Calculated properties

Compound	Space group	Case	Functional	Remark	Result	experiment
RbMg4Bi3	P4/mmm, tetragonal	-	r²SCAN	-	lattice constant a 4.809 Å; lattice constant c 11.38 Å	-
PbFe2P4O14	P-1, triclinic	substitutional F on the O site (F_O) (site 1 of 7), 1 in 28	GGA-PBEsol	not the ground state	lattice constant a 4.836 Å; lattice constant b 7.194 Å; lattice constant c 7.978 Å; mean distance from the doped site to its nearest neighbour 1.566 Å; change in volume per atom 1.968 %	-
orthorhombic Ni2Si	-	substitutional Cu on the Ni site (Cu_Ni) (site 1 of 2), 1 in 16	r²SCAN	-	lattice constant a 4.923 Å; lattice constant b 3.727 Å; lattice constant c 7.016 Å; mean distance from the doped site to its 13 nearest neighbours 2.539 Å; change in volume per atom 0.536 %	-
TiMo5Al2	P-4m2	Si substituting for Al, 1 in 8	r²SCAN	-	lattice constant a 4.967 Å; lattice constant c 4.916 Å; mean distance from the doped site to its 12 nearest neighbours 2.747 Å; change in volume per atom -0.588 %	-
ordered In0.5Al0.5P0.25As0.75	P-4m2, tetragonal	-	HSE	-	lattice constant a 4.128 Å; lattice constant c 11.69 Å	-
RbCl2F	Cm, monoclinic	substitutional Br on the F site (Br_F), 1 in 9	GGA-PBEsol	-	lattice constant a 8.615 Å; lattice constant b 4.655 Å; lattice constant c 6.549 Å; mean distance from the doped site to its nearest neighbour 2.400 Å	-
VMoO5	Cm, monoclinic	substitutional Se on the O site (Se_O) (next to 1 Mo), 1 in 20	r²SCAN	-	lattice constant a 9.730 Å; lattice constant b 3.677 Å; lattice constant c 6.550 Å; mean distance from the doped site to its nearest neighbour 2.286 Å; change in volume per atom 6.856 %	-
Ta5Ga2C3	R-3m, rhombohedral	substitutional Si on the Ga site (Si_Ga), 1 in 8	r²SCAN	-	lattice constant a 3.103 Å; lattice constant c 48.48 Å; mean distance from the doped site to its 12 nearest neighbours 2.931 Å; change in volume per atom -0.376 %	-
CaInClBr2	Cmcm	-	r2SCAN+rVV10	-	lattice constant a 4.207 Å; lattice constant b 14.08 Å; lattice constant c 10.25 Å	-
Ta2WVS8	P3m1	As substituting for S (site 6 of 8), 1 in 24	r2SCAN+D3(BJ)	-	lattice constant a 3.262 Å; lattice constant c 24.38 Å; mean distance from the doped site to its 3 nearest neighbours 2.543 Å; change in volume per atom 0.453 %	-
RbSb	P2_12_12_1, orthorhombic	substitutional Pb on the Sb site (Pb_Sb) (7-fold site), 1 in 16	HSE	-	lattice constant a 7.267 Å; lattice constant b 7.490 Å; lattice constant c 12.97 Å; mean distance from the doped site to its 2 nearest neighbours 2.975 Å; change in volume per atom 0.703 %	-
U2SbAsSe2	P2_1/m, monoclinic	-	GGA-PBEsol	-	lattice constant a 8.020 Å; lattice constant b 3.991 Å; lattice constant c 8.321 Å; density 10.36 g/cm³; mean distance to the nearest neighbour 2.846 Å; β of the conventional cell 90.43 °	-
Bi5SbSe2Te7	P1	I substituting for Se (next to 6 Bi), 1 in 4	r2SCAN+D3(BJ)	-	lattice constant a 4.327 Å; lattice constant b 11.68 Å; lattice constant c 11.44 Å; mean distance from the doped site to its 6 nearest neighbours 3.341 Å; change in volume per atom 1.931 %	-
InSiS3	C2/m	-	r2SCAN+D3(BJ)	-	lattice constant a 11.93 Å; lattice constant b 3.526 Å; lattice constant c 10.36 Å; density 3.645 g/cm³; mean distance to the nearest neighbour 2.221 Å; β of the conventional cell 91.90 °	-
GeCu2O4	Fddd, orthorhombic	substitutional W on the Cu site (W_Cu), 1 in 8	r²SCAN	-	lattice constant a 8.334 Å; lattice constant b 7.861 Å; lattice constant c 9.299 Å; mean distance from the doped site to its 4 nearest neighbours 1.965 Å; change in volume per atom -0.068 %	-
Y5Sb3	P6_3/mcm, hexagonal	substitutional Pb on the Sb site (Pb_Sb), 1 in 12	r²SCAN	-	lattice constant a 8.985 Å; lattice constant c 6.364 Å; mean distance from the doped site to its 11 nearest neighbours 3.336 Å; change in volume per atom 0.524 %	-
Ba2Zr3O8	C2/m, monoclinic	-	HSE	-	lattice constant a 12.52 Å; lattice constant b 6.612 Å; lattice constant c 5.548 Å; density 5.222 g/cm³; mean distance to the nearest neighbour 2.154 Å; β of the conventional cell 110.5 °	-
Mg2VI6	P-31m	-	HSE06+D3	-	lattice constant a 7.151 Å; lattice constant c 7.030 Å; density 4.592 g/cm³; mean distance to the nearest neighbour 2.871 Å; mean spacing of the layers 7.030 Å	-
CaTiO3	Imma	S substituting for O (4-fold site), 1 in 24	HSE	-	lattice constant a 5.492 Å; lattice constant b 7.724 Å; lattice constant c 5.477 Å; mean distance from the doped site to its 2 nearest neighbours 2.265 Å; change in volume per atom 4.380 %	-
ordered GaTe0.375S0.625	P1, triclinic	substitutional Se on the S site (Se_S) (site 4 of 5), 1 in 10	rVV10	-	lattice constant a 3.871 Å; lattice constant b 6.698 Å; lattice constant c 16.68 Å; mean distance from the doped site to its 3 nearest neighbours 2.548 Å; change in volume per atom 0.939 %	-
CaLa2Zn3	P4/mmm, tetragonal	-	r²SCAN	-	lattice constant a 3.737 Å; lattice constant c 11.15 Å	-
chalcopyrite CuBSe2	-	substitutional Hg on the B site (Hg_B), 1 in 8	r²SCAN	-	lattice constant a 5.321 Å; lattice constant c 10.05 Å; mean distance from the doped site to its 4 nearest neighbours 2.550 Å; change in volume per atom 5.258 %	-
Sn4PtS9Se	Cm, monoclinic	substitutional Pb on the Sn site (Pb_Sn) (site 4 of 4), 12.5% Pb	HSE06+D3	-	lattice constant a 22.27 Å; lattice constant b 3.658 Å; lattice constant c 8.750 Å; mean distance from the doped site to its 6 nearest neighbours 2.635 Å; change in volume per atom 0.595 %	-
Sn5Ge4Si3	Cm	-	r²SCAN	-	lattice constant a 15.75 Å; lattice constant b 4.212 Å; lattice constant c 10.13 Å	-
Sr2Ir3PtGa4	P-4m2	Si substituting for Ga (site 1 of 3), 1 in 16	r²SCAN	-	lattice constant a 4.296 Å; lattice constant c 10.30 Å; mean distance from the doped site to its 4 nearest neighbours 2.404 Å; change in volume per atom -0.345 %	-
Y2MnSe4	I41/amd	-	r²SCAN	-	lattice constant a 8.191 Å; lattice constant c 11.58 Å	-
In6ReSe7	R3	close pair	r2SCAN+rVV10	-	lattice constant a 10.64 Å; lattice constant c 24.82 Å; shortest distance between the two Re atoms 2.280 Å	-
reidite (ZrSiO4)	I4_1/a, tetragonal	substitutional C on the O site (C_O), 1 in 16	HSE	-	lattice constant a 4.767 Å; lattice constant c 10.52 Å; mean distance from the doped site to its nearest neighbour 1.797 Å; change in volume per atom 1.859 %	-
CaCuO2	P4/mmm, tetragonal	-	r²SCAN	-	lattice constant a 3.843 Å; lattice constant c 3.172 Å; density 4.807 g/cm³; mean distance to the nearest neighbour 2.064 Å; mean distance from Ca to its 8 nearest neighbours 2.492 Å	a = 3.85, c = 3.16 Å (tetragonal)
CeMo2CSi2	P4/mmm	Al substituting for Si, 1 in 8	r²SCAN	-	lattice constant a 4.218 Å; lattice constant c 5.365 Å; mean distance from the doped site to its 5 nearest neighbours 2.587 Å; change in volume per atom 0.858 %	-
Rb6Ag3Cr3Se2Cl16	P1, triclinic	far pair	r²SCAN	doubtful	lattice constant a 7.062 Å; lattice constant b 7.157 Å; lattice constant c 17.89 Å; shortest distance between the two Se atoms 4.740 Å	-
Rb3AuBr2	Immm, orthorhombic	-	HSE	-	lattice constant a 4.960 Å; lattice constant b 7.029 Å; lattice constant c 14.95 Å; density 3.907 g/cm³; mean distance to the nearest neighbour 3.488 Å; mean distance from Rb to its 6 nearest neighbours 3.516 Å	-